DFT results

crystal & space group & case & method & remark & result \\
\hline
tetrataenite (NiFe) & - & +1.5% uniaxial strain along [001] & PET-OMat-S (machine-learned potential) & - & energy relative to the unstrained cell 1.355 meV/atom; uniaxial stress, positive in tension 2.614 GPa \\
orthorhombic SrHfO$_3$ & Pnma & +3.6% biaxial strain in the (001) plane & PET-OMat-S (machine-learned potential) & - & energy relative to the unstrained cell 29.92 meV/atom; mean in-plane stress, positive in tension 9.184 GPa \\
ThIr$_2$Si$_2$ & P4/nmm & +3% biaxial strain in the (001) plane & SevenNet-0 (machine-learned potential) & - & energy relative to the unstrained cell 14.56 meV/atom; mean in-plane stress, positive in tension 4.127 GPa \\
Hf$_3$TiCN$_3$ & P4mm & -1% biaxial strain in the (110) plane & MACE-MPA-0 (machine-learned potential) & - & energy relative to the unstrained cell 4.373 meV/atom; mean in-plane stress, positive in tension -6.312 GPa \\
tetragonal BaTiO$_3$ & - & -2.4% biaxial strain in the (001) plane & RPBE & - & energy relative to the unstrained cell 8.825 meV/atom; mean in-plane stress, positive in tension -3.501 GPa \\
Ta$_2$O$_5$ & Pbam & +2.4% biaxial strain in the (010) plane & MACE-MPA-0 (machine-learned potential) & - & energy relative to the unstrained cell 4.818 meV/atom; mean in-plane stress, positive in tension 1.724 GPa \\
ordered Mg$_{0.5}$Zn$_{0.5}$GeO$_3$ & R3 & +2% biaxial strain in the (0001) plane, other dimensions held & DFT-PBEsol & - & energy relative to the unstrained cell 10.88 meV/atom; mean in-plane stress, positive in tension 9.075 GPa \\
zinc-blende InAs & F-43m & +1.5% biaxial strain in the (110) plane & GFN1-xTB (tight binding) & - & energy relative to the unstrained cell 2.797 meV/atom; mean in-plane stress, positive in tension 1.082 GPa \\
In$_7$P$_5$As$_2$ & R3m & +1.5% biaxial strain in the (0001) plane, other dimensions held & PBE+D3(BJ) & - & energy relative to the unstrained cell 5.328 meV/atom; mean in-plane stress, positive in tension 2.062 GPa \\
ordered Mg$_{0.5}$Hg$_{0.5}$Se$_{0.5}$Te$_{0.5}$ & R3m & -1.5% uniaxial strain along [1-100] & DFT-PBEsol & - & energy relative to the unstrained cell 0.874 meV/atom; uniaxial stress, positive in tension -0.597 GPa \\
Sn4SSe2Te & Pmm2 & +2% biaxial strain in the (001) plane, other dimensions held & DFT-PBEsol & - & energy relative to the unstrained cell 7.084 meV/atom; mean in-plane stress, positive in tension 2.211 GPa \\
Ni$_4$B$_3$ & C2/c & +3% biaxial strain in the (100) plane, other dimensions held & PET-OMAD-S (machine-learned potential) & - & energy relative to the unstrained cell 20.84 meV/atom; mean in-plane stress, positive in tension 12.47 GPa \\
spinel MgGa2O4 & Fd-3m & +4.5% biaxial strain in the (001) plane, other dimensions held & PET-MAD-S 1.6+D3(BJ) (machine-learned potential) & - & energy relative to the unstrained cell 45.94 meV/atom; mean in-plane stress, positive in tension 14.43 GPa \\
AgCu2Al3 & P2/m & +0.75% shear strain between [100] and [010] & PET-OMat-S (machine-learned potential) & - & energy relative to the unstrained cell 0.082 meV/atom; shear stress 0.264 GPa \\
ordered Mg$_{0.5}$Zn$_{0.5}$O & R-3m & -2.25% uniaxial strain along [0001], other dimensions held & DFT (r2SCAN) & - & energy relative to the unstrained cell 5.299 meV/atom; uniaxial stress, positive in tension -7.952 GPa \\
Na$_2$OsO$_4$ & P-62m & -3.6% biaxial strain in the (0001) plane & DFT-PBE & - & energy relative to the unstrained cell 13.70 meV/atom; mean in-plane stress, positive in tension -4.908 GPa \\
Sn2NBr & - & sheet, -0.8% uniaxial strain in its plane, at right angles to a shortest lattice vector & DFT-PBE & - & energy relative to the unstrained cell 0.220 meV/atom; uniaxial stress, positive in tension -0.284 N/m \\
ZrTi$_2$Nb$_2$N$_5$ & R3m & -1.2% uniaxial strain along [0001] & DFT-PBEsol & - & energy relative to the unstrained cell 1.366 meV/atom; uniaxial stress, positive in tension -3.263 GPa \\
ordered In$_{0.5}$Al$_{0.5}$P$_{0.5}$Sb$_{0.5}$ & P-4m2 & -1% uniaxial strain along [100] & SevenNet-l3i5 (machine-learned potential) & - & energy relative to the unstrained cell 0.553 meV/atom; uniaxial stress, positive in tension -0.637 GPa \\
PbTe & P6$_3$/mmc & -3% biaxial strain in the (0001) plane & DFT-PBE & - & energy relative to the unstrained cell 10.74 meV/atom; mean in-plane stress, positive in tension -1.616 GPa \\
Zn$_4$InGaO$_7$ & P6$_3$/mmc & +1.2% biaxial strain in the (0001) plane & MACE-MPA-0 (machine-learned potential) & - & energy relative to the unstrained cell 2.500 meV/atom; mean in-plane stress, positive in tension 2.649 GPa \\
AuCuSn$_2$ & P-3m1 & +3% uniaxial strain along [0001] & DFT-PBEsol & doubtful & energy relative to the unstrained cell 7.268 meV/atom \\
Ge$_2$C$_3$ & R3m & -3% biaxial strain in the (0001) plane, other dimensions held & rVV10 & - & energy relative to the unstrained cell 24.62 meV/atom; mean in-plane stress, positive in tension -12.46 GPa \\
CdZn2O3 & Cm & +2.25% shear strain between [100] and [010] & DFT (LDA) & - & energy relative to the unstrained cell 0.507 meV/atom; shear stress 0.565 GPa \\
GeSi$_3$C$_3$Sn & Cm & +2.25% biaxial strain in the (001) plane, other dimensions held & DFT (r2SCAN) & doubtful & energy relative to the unstrained cell 15.10 meV/atom \\
ordered Sc$_{0.8}$In$_{0.2}$N & C2/m & +1.6% biaxial strain in the (001) plane, other dimensions held & PET-MAD-S 1.6 (machine-learned potential) & - & energy relative to the unstrained cell 8.245 meV/atom; mean in-plane stress, positive in tension 6.851 GPa \\
AlB$_3$Sb$_4$ & P-43m & +4.5% shear strain between [001] and [110] & RPBE+D3(BJ) & doubtful: it includes the strain energy of another functional's geometry & energy relative to the unstrained cell 7.175 meV/atom \\
Cu2InAlO4 & C2/m & +1.6% uniaxial strain along [010], other dimensions held & DFT (LDA) & - & energy relative to the unstrained cell 1.748 meV/atom; uniaxial stress, positive in tension 3.411 GPa \\
SnSb & Pmna & -1% biaxial strain in the (001) plane & DFT-PBE & doubtful & energy relative to the unstrained cell 1.561 meV/atom \\
PbSn4Te5 & I4/mmm & +3% biaxial strain in the (100) plane & DFT (r2SCAN) & - & energy relative to the unstrained cell 14.99 meV/atom; mean in-plane stress, positive in tension 2.297 GPa \\
ordered Ga$_{0.4}$Al$_{0.6}$As & I-4m2 & +1.6% biaxial strain in the (001) plane & CHGNet 0.3.0 (machine-learned potential) & - & energy relative to the unstrained cell 0.936 meV/atom; mean in-plane stress, positive in tension 0.275 GPa \\
MnP-type NiSi & Pnma & +3% biaxial strain in the (001) plane & GFN1-xTB (tight binding) & doubtful: it relaxed to a cell whose proportions differ from the given one's by over 8% & energy relative to the unstrained cell 8.016 meV/atom; mean in-plane stress, positive in tension 3.299 GPa \\